DFT results

Formula & Symmetry & Method & Result \\
\hline
PbCdSnS3 & P3m1 & PET-OMAD-S (machine-learned potential) & elastic constant C$_{44}$ 33.47 GPa; Poisson's ratio (Voigt–Reuss–Hill average) 0.319; longitudinal sound velocity v$_l$ (polycrystalline) 3.872 km/s; speed of sound (shear waves, polycrystal) 1.996 km/s; θ$_D$ from elastic constants 234.4 K \\
MoNi3Si5 & P3m1 & r2SCAN+rVV10 & volume 13 A^3/atom \\